First-principles data

Formula & Space group & System & Method & Remark & Smallest-magnitude principal value of the ²⁷Al hyperfine tensor [MHz] & Aluminum-27 A-tensor principal value ranked second by magnitude [MHz] & Largest-magnitude principal component of A(²⁷Al) [MHz] \\
\hline
wurtzite aluminium nitride & P6$_3$mc, no. 186 & complex of the N vacancy and Zr incorporated on the Al sublattice, charge +1, spin 1/2, about Cs symmetry, nucleus: Al with 4 N at 1.87 to 1.89 Å, 3.18 Å from the atom with the most spin, mean of 2 alike & HSE06 & the isotropic part lacks core polarization & 5.00 & 5.54 & 7.20 \\